At the scalar-relativistic LDA level, an isolated pair of neutral Br atoms (lowest electronic state found, head-on collision, by centre-of-mass energy) (remark: not checked against measurements) shows a distance of closest approach (at 1000 eV) of 0.615 Å and a distance of closest approach (at 3000 eV) of 0.4303 Å. At the scalar-relativistic Hartree-Fock level, a pair of neutral Fe and Tl atoms in vacuum (lowest electronic state found, head-on collision, by centre-of-mass energy) (remark: not checked against measurements; lacks spin-orbit coupling, which matters here) shows a distance of closest approach (at 1 eV) of 2.370 Å, a distance of closest approach (at 3 eV) of 2.091 Å, a distance of closest approach (at 10 eV) of 1.757 Å, a distance of closest approach (at 30 eV) of 1.467 Å and a distance of closest approach (at 100 eV) of 1.156 Å. According to scalar-relativistic CCSD(T), a pair of neutral Mg and Cr atoms in vacuum (lowest electronic state found, head-on collision, by centre-of-mass energy) (remark: not checked against measurements) has a distance of closest approach (at 1 eV) of 2.101 Å, a distance of closest approach (at 3 eV) of 1.840 Å, a distance of closest approach (at 10 eV) of 1.484 Å, a distance of closest approach (at 30 eV) of 1.182 Å, a distance of closest approach (at 100 eV) of 0.897 Å and a distance of closest approach (at 300 eV) of 0.634 Å. According to scalar-relativistic MP2, a pair of neutral Ba and Re atoms in vacuum (lowest electronic state found, head-on collision, by centre-of-mass energy) (remark: not checked against measurements; lacks spin-orbit coupling, which matters here) has a distance of closest approach (at 1 eV) of 2.042 Å, a distance of closest approach (at 30 eV) of 1.525 Å and a distance of closest approach (at 100 eV) of 1.263 Å. According to scalar-relativistic ωB97M-V, a pair of neutral Xe and Lu atoms in vacuum (lowest electronic state found, head-on collision, by centre-of-mass energy) (remark: not checked against measurements) has a distance of closest approach (at 1000 eV) of 0.743 Å and a distance of closest approach (at 3000 eV) of 0.548 Å. At the scalar-relativistic MP2 level, a pair of neutral Zr and In atoms in vacuum (lowest electronic state found, head-on collision, by centre-of-mass energy) (remark: not checked against measurements) shows a distance of closest approach (at 1 eV) of 2.186 Å, a distance of closest approach (at 3 eV) of 2.053 Å, a distance of closest approach (at 30 eV) of 1.513 Å and a distance of closest approach (at 100 eV) of 1.198 Å. According to scalar-relativistic r2SCAN, an isolated pair of neutral Ca and Hf atoms (lowest electronic state found, head-on collision, by centre-of-mass energy) (remark: not checked against measurements) has a distance of closest approach (at 300 eV) of 0.837 Å, a distance of closest approach (at 1000 eV) of 0.605 Å and a distance of closest approach (at 3000 eV) of 0.4313 Å. At the scalar-relativistic ωB97M-V level, a pair of neutral B and Na atoms in vacuum (lowest electronic state found, head-on collision, by centre-of-mass energy) (remark: not checked against measurements) shows a distance of closest approach (at 1 eV) of 1.736 Å, a distance of closest approach (at 3 eV) of 1.511 Å, a distance of closest approach (at 10 eV) of 1.160 Å, a distance of closest approach (at 30 eV) of 0.851 Å, a distance of closest approach (at 100 eV) of 0.603 Å and a distance of closest approach (at 300 eV) of 0.4162 Å. At the scalar-relativistic CCSD(T) level, a pair of neutral Ge and Pd atoms in vacuum (lowest electronic state found, head-on collision, by centre-of-mass energy) (remark: not checked against measurements) shows a distance of closest approach (at 1 eV) of 1.728 Å, a distance of closest approach (at 3 eV) of 1.663 Å, a distance of closest approach (at 10 eV) of 1.524 Å, a distance of closest approach (at 30 eV) of 1.339 Å, a distance of closest approach (at 100 eV) of 1.102 Å and a distance of closest approach (at 300 eV) of 0.868 Å. According to scalar-relativistic MP2, an isolated pair of neutral Si and Cu atoms (lowest electronic state found, head-on collision, by centre-of-mass energy) (remark: not checked against measurements) has a distance of closest approach (at 1000 eV) of 0.4616 Å and a distance of closest approach (at 3000 eV) of 0.3078 Å. At the scalar-relativistic LDA level, a pair of neutral Si and Sr atoms in vacuum (lowest electronic state found, head-on collision, by centre-of-mass energy) (remark: not checked against measurements) shows a distance of closest approach (at 1000 eV) of 0.513 Å and a distance of closest approach (at 3000 eV) of 0.3372 Å. According to scalar-relativistic LDA, a pair of neutral B and Rb atoms in vacuum (lowest electronic state found, head-on collision, by centre-of-mass energy) (remark: not checked against measurements) has a distance of closest approach (at 1000 eV) of 0.368 Å and a distance of closest approach (at 3000 eV) of 0.2208 Å. At the scalar-relativistic ωB97M-V level, a pair of neutral He and Pb atoms in vacuum (lowest electronic state found, head-on collision, by centre-of-mass energy) (remark: not checked against measurements) shows a distance of closest approach (at 300 eV) of 0.4949 Å, a distance of closest approach (at 1000 eV) of 0.3131 Å and a distance of closest approach (at 3000 eV) of 0.1894 Å. At the scalar-relativistic PBE0 level, a pair of neutral Re and Au atoms in vacuum (lowest electronic state found, head-on collision, by centre-of-mass energy) (remark: not checked against measurements) shows a distance of closest approach (at 1000 eV) of 0.777 Å and a distance of closest approach (at 3000 eV) of 0.588 Å. According to scalar-relativistic r2SCAN, a pair of neutral Nb and Cd atoms in vacuum (lowest electronic state found, head-on collision, by centre-of-mass energy) (remark: not checked against measurements) has a distance of closest approach (at 1 eV) of 2.243 Å, a distance of closest approach (at 3 eV) of 2.047 Å, a distance of closest approach (at 10 eV) of 1.768 Å, a distance of closest approach (at 30 eV) of 1.487 Å, a distance of closest approach (at 100 eV) of 1.182 Å and a distance of closest approach (at 300 eV) of 0.929 Å. At the scalar-relativistic r2SCAN level, a pair of neutral Kr and I atoms in vacuum (lowest electronic state found, head-on collision, by centre-of-mass energy) (remark: not checked against measurements) shows a distance of closest approach (at 1000 eV) of 0.693 Å and a distance of closest approach (at 3000 eV) of 0.4854 Å. According to scalar-relativistic PBE0, a pair of neutral Nb and In atoms in vacuum (lowest electronic state found, head-on collision, by centre-of-mass energy) (remark: not checked against measurements) has a distance of closest approach (at 1 eV) of 2.132 Å, a distance of closest approach (at 3 eV) of 2.010 Å, a distance of closest approach (at 10 eV) of 1.776 Å, a distance of closest approach (at 30 eV) of 1.505 Å, a distance of closest approach (at 100 eV) of 1.199 Å and a distance of closest approach (at 300 eV) of 0.936 Å. According to scalar-relativistic CCSD(T), an isolated pair of neutral Rh and In atoms (lowest electronic state found, head-on collision, by centre-of-mass energy) (remark: not checked against measurements) has a distance of closest approach (at 1 eV) of 1.932 Å, a distance of closest approach (at 3 eV) of 1.849 Å, a distance of closest approach (at 10 eV) of 1.683 Å, a distance of closest approach (at 30 eV) of 1.475 Å, a distance of closest approach (at 100 eV) of 1.208 Å and a distance of closest approach (at 300 eV) of 0.951 Å. According to scalar-relativistic Hartree-Fock, an isolated pair of neutral Y and Rh atoms (lowest electronic state found, head-on collision, by centre-of-mass energy) (remark: not checked against measurements) has a distance of closest approach (at 1000 eV) of 0.672 Å and a distance of closest approach (at 3000 eV) of 0.4754 Å. At the scalar-relativistic MP2 level, a pair of neutral Si and Se atoms in vacuum (lowest electronic state found, head-on collision, by centre-of-mass energy) (remark: not checked against measurements) shows a distance of closest approach (at 1000 eV) of 0.4944 Å and a distance of closest approach (at 3000 eV) of 0.3249 Å. At the scalar-relativistic r2SCAN level, a pair of neutral P and Pb atoms in vacuum (lowest electronic state found, head-on collision, by centre-of-mass energy) (remark: not checked against measurements) shows a distance of closest approach (at 300 eV) of 0.846 Å, a distance of closest approach (at 1000 eV) of 0.604 Å and a distance of closest approach (at 3000 eV) of 0.4201 Å. According to scalar-relativistic MP2, a pair of neutral He and Ba atoms in vacuum (lowest electronic state found, head-on collision, by centre-of-mass energy) (remark: not checked against measurements) has a distance of closest approach (at 1000 eV) of 0.2953 Å and a distance of closest approach (at 3000 eV) of 0.1715 Å. According to scalar-relativistic Hartree-Fock, a pair of neutral Se and Cs atoms in vacuum (lowest electronic state found, head-on collision, by centre-of-mass energy) (remark: not checked against measurements) has a distance of closest approach (at 1 eV) of 2.338 Å, a distance of closest approach (at 3 eV) of 2.169 Å, a distance of closest approach (at 10 eV) of 1.876 Å, a distance of closest approach (at 30 eV) of 1.564 Å, a distance of closest approach (at 100 eV) of 1.231 Å and a distance of closest approach (at 300 eV) of 0.942 Å. According to scalar-relativistic ωB97M-V, a pair of neutral Ag and Pb atoms in vacuum (lowest electronic state found, head-on collision, by centre-of-mass energy) (remark: not checked against measurements; lacks spin-orbit coupling, which matters here) has a distance of closest approach (at 1 eV) of 2.106 Å, a distance of closest approach (at 3 eV) of 1.991 Å, a distance of closest approach (at 10 eV) of 1.788 Å, a distance of closest approach (at 30 eV) of 1.555 Å and a distance of closest approach (at 100 eV) of 1.279 Å. At the scalar-relativistic LDA level, an isolated pair of neutral Cl and Rh atoms (lowest electronic state found, head-on collision, by centre-of-mass energy) (remark: not checked against measurements) shows a distance of closest approach (at 1 eV) of 1.594 Å, a distance of closest approach (at 3 eV) of 1.540 Å, a distance of closest approach (at 10 eV) of 1.414 Å, a distance of closest approach (at 30 eV) of 1.235 Å, a distance of closest approach (at 100 eV) of 1.002 Å and a distance of closest approach (at 300 eV) of 0.790 Å. At the scalar-relativistic LDA level, a pair of neutral He and Sn atoms in vacuum (lowest electronic state found, head-on collision, by centre-of-mass energy) (remark: not checked against measurements) shows a distance of closest approach (at 1 eV) of 1.682 Å, a distance of closest approach (at 3 eV) of 1.443 Å, a distance of closest approach (at 10 eV) of 1.173 Å, a distance of closest approach (at 30 eV) of 0.931 Å, a distance of closest approach (at 100 eV) of 0.667 Å and a distance of closest approach (at 300 eV) of 0.4553 Å. According to scalar-relativistic MP2, an isolated pair of neutral As and Hg atoms (lowest electronic state found, head-on collision, by centre-of-mass energy) (remark: not checked against measurements) has a distance of closest approach (at 1000 eV) of 0.690 Å and a distance of closest approach (at 3000 eV) of 0.508 Å. At the scalar-relativistic MP2 level, an isolated pair of neutral Ar and Lu atoms (lowest electronic state found, head-on collision, by centre-of-mass energy) (remark: not checked against measurements) shows a distance of closest approach (at 1 eV) of 2.437 Å, a distance of closest approach (at 3 eV) of 2.049 Å, a distance of closest approach (at 10 eV) of 1.701 Å, a distance of closest approach (at 30 eV) of 1.392 Å, a distance of closest approach (at 100 eV) of 1.075 Å and a distance of closest approach (at 300 eV) of 0.825 Å. At the scalar-relativistic ωB97M-V level, a pair of neutral Cl and Nb atoms in vacuum (lowest electronic state found, head-on collision, by centre-of-mass energy) (remark: not checked against measurements) shows a distance of closest approach (at 1 eV) of 1.716 Å, a distance of closest approach (at 3 eV) of 1.653 Å, a distance of closest approach (at 10 eV) of 1.509 Å, a distance of closest approach (at 30 eV) of 1.307 Å, a distance of closest approach (at 100 eV) of 1.039 Å and a distance of closest approach (at 300 eV) of 0.795 Å. According to scalar-relativistic Hartree-Fock, a pair of neutral Na and Lu atoms in vacuum (lowest electronic state found, head-on collision, by centre-of-mass energy) (remark: not checked against measurements) has a distance of closest approach (at 1000 eV) of 0.520 Å and a distance of closest approach (at 3000 eV) of 0.3571 Å. At the scalar-relativistic CCSD(T) level, an isolated pair of neutral Na and Mn atoms (lowest electronic state found, head-on collision, by centre-of-mass energy) (remark: not checked against measurements; less sure, as one determinant describes the pair poorly) shows a distance of closest approach (at 3 eV) of 1.901 Å. According to scalar-relativistic Hartree-Fock, a pair of neutral Mn and Os atoms in vacuum (lowest electronic state found, head-on collision, by centre-of-mass energy) (remark: not checked against measurements; lacks spin-orbit coupling, which matters here) has a distance of closest approach (at 10 eV) of 1.671 Å, a distance of closest approach (at 30 eV) of 1.336 Å and a distance of closest approach (at 100 eV) of 1.067 Å.